Computed values

Nb2WMo2(0001) slab (space group R-3m), 13.8 Å film; GGA-PBE (remark: doubtful: it includes the strain energy of another functional's geometry); specific surface energy 3.24 J m⁻²
Ta2WRu(110) slab (space group P4/mmm), 9.0 Å film; WC (remark: doubtful: it includes the strain energy of another functional's geometry); specific surface energy 3.18 J m⁻²
CaAl2PbSi(11-20) slab (space group P3m1), 8.7 Å film; revPBE (remark: doubtful: it includes the strain energy of another functional's geometry); specific surface energy 0.50 J m⁻²
fcc Yb(001) slab, 16.1 Å film; LAK (remark: doubtful: it includes the strain energy of another functional's geometry); specific surface energy 0.46 J m⁻²
Li2PdH4(101) slab (space group I4/mmm), 3.7 Å film; PET-OMat-S (machine-learned potential); specific surface energy 0.24 J m⁻²
NbMn (space group Cmmm), (010) surface, 9.0 Å film; GGA-PBE; specific surface energy 1.94 J m⁻²
GaAl2As2Sb(11-20) slab (space group P3m1), 8.3 Å film; DFT-LDA (remark: doubtful: it includes the strain energy of another functional's geometry); specific surface energy 0.72 J m⁻²
Li2AgCd(100) slab (space group F-43m), 11.4 Å film; rev-vdW-DF2 (remark: doubtful: it includes the strain energy of another functional's geometry); specific surface energy 0.84 J m⁻²
HfZrO4(100) slab (space group Cmmm), 3.4 Å film; r2SCAN meta-GGA; specific surface energy 2.26 J m⁻²
AlB2N3(100) slab (space group I-4m2), 5.4 Å film; PET-OMAD-S+D3(BJ) (machine-learned potential); specific surface energy 1.40 J m⁻²
Li2MgSnGe2 (space group R3m), (11-20) surface, 6.8 Å film; GGA-PBE; specific surface energy 0.57 J m⁻²
Fe(110) slab (space group Fm-3m), 10.8 Å film; EAM (force field); specific surface energy 2.38 J m⁻²; vs observed: Fe (Im-3m): mean surface energy 2.1 J/m² (generally measured just below the melting point)
ThRu2B2(001) slab (space group Fddd), 7.5 Å film; GGA-PBEsol; specific surface energy 2.49 J m⁻²
SnSiO4 (space group P-421m), (100) surface, 4.5 Å film; PBE+D3 (remark: doubtful: it includes the strain energy of another functional's geometry); specific surface energy 0.51 J m⁻²
Ba2MnO3(001) slab (space group C2/c), 12.7 Å film; rigid-ion Morse (force field) (remark: not the ground state); specific surface energy 0.88 J m⁻²
CoPt2Ni(110) slab (space group Pmmm), 8.6 Å film; PET-OMat-S (machine-learned potential); specific surface energy 1.70 J m⁻²
D019 NbCo3(0001) slab, 6.2 Å film; GGA-PBE; specific surface energy 2.63 J m⁻²
TiVSi4 (space group F222), (110) surface, 4.1 Å film; PET-OMat-S (machine-learned potential); specific surface energy 1.72 J m⁻²
CuPt-ordered GaAlAs2(11-20) slab, 12.1 Å film; GGA-PBEsol; specific surface energy 0.76 J m⁻²
double perovskite Ba2YNbO6(110) slab, 6.0 Å film; MACE-MPA-0 (machine-learned potential); specific surface energy 1.17 J m⁻²
CoNiGeSi(100) slab (space group P21), 9.0 Å film; GGA-PBE; specific surface energy 0.87 J m⁻²
Co2Pd(100) slab (space group Immm), 5.2 Å film; MEAM (force field); specific surface energy 2.20 J m⁻²
Al6As5P (space group P31m), (10-10) surface, 12.0 Å film; GGA-PBE; specific surface energy 0.65 J m⁻²
PtFe(10-10) slab (space group R-3m), 5.5 Å film; MEAM (force field); specific surface energy 2.52 J m⁻²
Cu2ZrP2(0001) slab (space group P-3m1), 6.1 Å film; RPBE (remark: doubtful: it includes the strain energy of another functional's geometry); specific surface energy 0.51 J m⁻²
lautite (CuAsS), (001) slab, 10.9 Å film; GGA-PBEsol; specific surface energy 1.14 J m⁻²
HfSnO4(100) slab (space group Cmmm), 6.8 Å film; MACE-MPA-0 (machine-learned potential); specific surface energy 0.76 J m⁻²
AuCu2Sn (space group Cmcm), (001) surface, 8.8 Å film; GGA-PBEsol; specific surface energy 0.95 J m⁻²
β-Sn3N4 (space group P63/m), (0001) surface, 8.6 Å film; r2SCAN meta-GGA (remark: doubtful: it includes the strain energy of another functional's geometry); specific surface energy 1.86 J m⁻²
Co(001) slab (space group Fm-3m), 5.3 Å film; PET-OMat-S (machine-learned potential); specific surface energy 2.62 J m⁻²; vs observed: Co (Fm-3m): mean surface energy 2.282 J/m² (high temperature, near melting point)
Co5Ni(001) slab (space group P2/m), 12.0 Å film; SevenNet-l3i5 (machine-learned potential); specific surface energy 2.02 J m⁻²
In2AlSb3(100) slab (space group I-4m2), 9.1 Å film; rSCAN (remark: doubtful: it includes the strain energy of another functional's geometry); specific surface energy 0.49 J m⁻²